wurtzite gallium nitride (P6_3mc, No. 186), complex of a boron dopant on a gallium site and a native nitrogen interstitial, charge +2, spin 1/2, about Cs symmetry, nucleus: Ga with 4 N at 1.91 to 1.94 Å, 4.05 Å from the atom with the most spin
functional: PBEsol on HSE06 geometries
remark: the isotropic part lacks core polarization
isotropic hyperfine parameter a(⁶⁹Ga): 24.7 MHz
⁶⁹Ga anisotropic hyperfine parameter b (A∥ = a + 2b): 2.43 MHz

IGZO (P2/m, No. 10), manganese dopant on a gallium site, Ga and Zn ordered in rows, charge +2, spin 1, about Cs symmetry, nucleus: Ga with 5 O at 1.85 to 2.09 Å, 3.35 Å from the atom with the most spin, mean of 2 alike
functional: HSE
remark: the isotropic part lacks core polarization
isotropic hyperfine parameter a(⁶⁹Ga): 13.2 MHz
⁶⁹Ga anisotropic hyperfine parameter b (A∥ = a + 2b): 0.54 MHz

beta-gallium oxide, gallium-site vacancy, charge +1, spin 1, on the Ga site with 4 O at a mean 1.84 Å, about C1 symmetry, nucleus: Ga with 4 O at 1.80 to 1.99 Å, 6.39 Å from the atom with the most spin
functional: DD-PBE0 on HSE06 geometries
remark: a lower, rearranged state exists; the state is in doubt; the isotropic part lacks core polarization
isotropic hyperfine parameter a(⁶⁹Ga): -13.7 MHz
⁶⁹Ga anisotropic hyperfine parameter b (A∥ = a + 2b): 0.68 MHz